Within r2SCAN meta-GGA, YTiGe [P4/nmm] is found to have an abs. cross section per particle volume (small sphere in water, 400–700 nm) of 14 μm²/μm³ and an abs. cross section per particle volume (small sphere in water, 700–1350 nm) of 5.4 μm²/μm³. Ba5Ga2Al3Sn [P-6m2] was studied in r2SCAN meta-GGA, where its abs. cross section per particle volume (small sphere in water, 400–700 nm) equals 15 μm²/μm³ and its abs. cross section per particle volume (small sphere in water, 700–1350 nm) equals 4.5 μm²/μm³. Within r2SCAN meta-GGA, DyPtSi [Pnma] is found to have an abs. cross section per particle volume (small sphere in water, 400–700 nm) of 18 μm²/μm³ and an abs. cross section per particle volume (small sphere in water, 700–1350 nm) of 7.8 μm²/μm³. Within r2SCAN meta-GGA, HfZr2C3 [P-3m1] is found to have an abs. cross section per particle volume (small sphere in water, 400–700 nm) of 16 μm²/μm³ and an abs. cross section per particle volume (small sphere in water, 700–1350 nm) of 6.6 μm²/μm³. Within r2SCAN meta-GGA, Mg8Ir2In [C2/m] is found to have an abs. cross section per particle volume (small sphere in water, 400–700 nm) of 17 μm²/μm³ and an abs. cross section per particle volume (small sphere in water, 700–1350 nm) of 4.1 μm²/μm³. LaIr4Ge6 [I-42m] was studied in r2SCAN meta-GGA, where its abs. cross section per particle volume (small sphere in water, 400–700 nm) equals 7.6 μm²/μm³ and its abs. cross section per particle volume (small sphere in water, 700–1350 nm) equals 4.3 μm²/μm³. IrAu8 [I4/mmm] was studied in r2SCAN meta-GGA, where its abs. cross section per particle volume (small sphere in water, 400–700 nm) equals 19 μm²/μm³ and its abs. cross section per particle volume (small sphere in water, 700–1350 nm) equals 3.5 μm²/μm³. Within r2SCAN meta-GGA, LiRhP [P4/nmm] is found to have an abs. cross section per particle volume (small sphere in water, 400–700 nm) of 14 μm²/μm³ and an abs. cross section per particle volume (small sphere in water, 700–1350 nm) of 12 μm²/μm³. Within r2SCAN meta-GGA, RuCuGa2 [Cmme] is found to have an abs. cross section per particle volume (small sphere in water, 400–700 nm) of 9.5 μm²/μm³ and an abs. cross section per particle volume (small sphere in water, 700–1350 nm) of 6.0 μm²/μm³. Pt5GeSb [P4/mmm] was studied in r2SCAN meta-GGA, where its abs. cross section per particle volume (small sphere in water, 400–700 nm) equals 11 μm²/μm³ and its abs. cross section per particle volume (small sphere in water, 700–1350 nm) equals 3.1 μm²/μm³. Within r2SCAN meta-GGA, Ta2IrAu [P4/mmm] is found to have an abs. cross section per particle volume (small sphere in water, 400–700 nm) of 14 μm²/μm³ and an abs. cross section per particle volume (small sphere in water, 700–1350 nm) of 4.9 μm²/μm³. Within r2SCAN meta-GGA, Li4EuN2 [I41/amd] is found to have an abs. cross section per particle volume (small sphere in water, 400–700 nm) of 6.9 μm²/μm³ and an abs. cross section per particle volume (small sphere in water, 700–1350 nm) of 6.5 μm²/μm³. ordered Hf0.5Zr1.5Cu [P4mm] was studied in r2SCAN meta-GGA, where its abs. cross section per particle volume (small sphere in water, 400–700 nm) equals 13 μm²/μm³ and its abs. cross section per particle volume (small sphere in water, 700–1350 nm) equals 4.6 μm²/μm³. MgPd2Sn [Fm-3m] was studied in r2SCAN meta-GGA, where its abs. cross section per particle volume (small sphere in water, 400–700 nm) equals 30 μm²/μm³ and its abs. cross section per particle volume (small sphere in water, 700–1350 nm) equals 1.9 μm²/μm³. Ti5Co2 [C2/c] was studied in r2SCAN meta-GGA, where its abs. cross section per particle volume (small sphere in water, 400–700 nm) equals 9.9 μm²/μm³ and its abs. cross section per particle volume (small sphere in water, 700–1350 nm) equals 3.7 μm²/μm³. Within r2SCAN meta-GGA, Mg2NiZn [Imm2] is found to have an abs. cross section per particle volume (small sphere in water, 400–700 nm) of 11 μm²/μm³ and an abs. cross section per particle volume (small sphere in water, 700–1350 nm) of 6.2 μm²/μm³.